First-principles data

A (010)-oriented slab of Tl₂Se₅ (about 12 Å thick, with Te for the outermost Se) was studied in GGA-PBEsol, where its average nearest-neighbor distance equals 2.702 Å, its height difference Δz between the highest and lowest atoms equals 12.63 Å and its substituent–host NN distance in the slab equals 2.708 Å.
Ba₂Bi (I4/mmm) was studied in r²SCAN, where its lattice parameter a equals 5.314 Å and its cell length c equals 19.26 Å.